First-principles data

WC gives a cadmium substitutional on magnesium in Cu2ScMg in Fm-3m (1 in 8) a DOS within ~0.4 eV of EF of 0.636 states/eV per atom.
DFT (PBEsol) predicts that neutral antisite germanium on the cobalt sublattice in CuCoCaGe2 in I-4m2 (25-atom cell) has a DOS within ~0.4 eV of EF of 0.567 states/eV per atom, a spin polarization near EF of -8.75 % and a max. atomic spin moment ms of 0.342 μ_B.
r2SCAN meta-GGA gives an arsenic substitutional on zinc (6-fold site) in Zn3Zr3N in Fd-3m (1 in 12) a DOS within ~0.4 eV of EF of 0.561 states/eV per atom.
HSE06 hybrid DFT predicts that W11NbTa4 in P-4m2 has a DOS within ~0.4 eV of EF of 0.402 states/eV per atom.